r2SCAN predicts that KHgBO3 (space group P21/m) has a density of 5.36 g/cm³, an energy above competing phases of 73 meV/atom and a cohesive energy of 4.36 eV/atom.
HSE06 gives strontium nitride iodide (Sr$_{2}$NI) (space group #166) a calculated band gap of 2.76 eV.
HSE06 gives calcium metaborate(I) a calculated band gap of 7.03 eV.
r2SCAN gives KAg2AsO4 (space group I-42m) a calculated band gap of 0.66 eV.
a learned potential gives HAsOBr$_{2}$ (space group #2) a height above the crystal of the lowest other structure that a search finds, as a learned potential, and not DFT, relaxes both of -21 meV per atom.
r²SCAN+rVV10 predicts that SnGaBa$_{2}$N (space group #11) has a net moment of 0.00 μB/atom.
r2SCAN predicts that MnMg$_{2}$F$_{6}$ (space group #136) has a volume of 11.6 Å³/atom.
HSE06 predicts that magnesium germanium phosphide (MgGeP$_{2}$) (space group #115) has a calculated least direct gap of 1.05 eV and a density of 3.01 g/cm³. As measured, MgGeP2 (sphalerite, F-43m) has a band gap of 2.0 eV and a density of 2.92 g/cm³ (298 K, X-ray).